First-principles data

r²SCAN predicts that a Zn atom (bonded to 4 O; 3.12 Å from the defect) at an O vacancy holding two H (charge 0; as two H on metals; the missing O was bonded to 1 In, 1 Ga and 2 Zn; nearest metals Ga at 1.9 Å, Zn at 2.1 Å, Zn at 3.1 Å, In at 3.3 Å and In at 3.4 Å) in amorphous InGaZnO4 quenched at 270 K/ps (remark: such values missed their lab check; a learned potential made the glass; includes a lasting rearrangement of the glass) has a ⁶⁷Zn quadrupole coupling constant (C_Q) of -26.8 MHz and a quadrupolar asymmetry parameter η_Q of 0.09.
LAK on r²SCAN geometries gives a Zn atom (bonded to 4 O at 1.86 to 2.11 Å) in amorphous phase of In-Ga-Zn-O with 1:1:4 cation stoichiometry (defect-free, melt-quenched sample 4) (remark: such values missed their lab check; a learned potential made the glass) a ⁶⁷Zn quadrupole coupling constant (C_Q) of -23.9 MHz.
LAK on r²SCAN geometries predicts that a Zn atom (bonded to 4 O; 3.56 Å from the defect) at an O vacancy holding two H (charge 0; as two H on metals; the missing O was bonded to 2 Ga and 1 Zn; nearest metals Ga at 1.9 Å, Ga at 2.0 Å, Zn at 2.2 Å, Ga at 3.1 Å and Ga at 3.2 Å) in amorphous phase of In-Ga-Zn-O with 1:3:2 cation stoichiometry (remark: such values missed their lab check; a learned potential made the glass) has a ⁶⁷Zn quadrupole coupling constant (C_Q) of -33.0 MHz.
r²SCAN gives a Zn atom (bonded to 5 O; 3.56 Å from the defect) at interstitial H (charge +1; as a hydroxyl; nearest metals In at 2.5 Å, In at 2.7 Å, In at 2.7 Å, Zn at 2.8 Å and Zn at 3.0 Å) in amorphous phase of In-Ga-Zn-O with 5:1:6 cation stoichiometry (remark: such values missed their lab check; a learned potential made the glass) a ⁶⁷Zn quadrupole coupling constant (C_Q) of 14.5 MHz and a quadrupolar asymmetry parameter η_Q of 0.25.